DFT results

According to rev-vdW-DF2, Sn$_{2}$Ge$_{2}$SeS$_{2}$Te (Pm) has a mixing enthalpy with respect to Pm Sn$_{2}$Ge$_{2}$Se$_{3}$Te and Pm Sn$_{2}$Ge$_{2}$S$_{3}$Te of 1.370 meV atom⁻¹ and a m$_{h}$* (harmonic average over directions) of 0.642 m0.
According to B3PW91, Sn2Ge2Se2STe (Pm) (remark: doubtful: it includes the strain energy of another functional's geometry) has a mixing enthalpy with respect to Pm Sn$_{2}$Ge$_{2}$Se$_{3}$Te and Pm Sn$_{2}$Ge$_{2}$S$_{3}$Te of 5.608 meV atom⁻¹.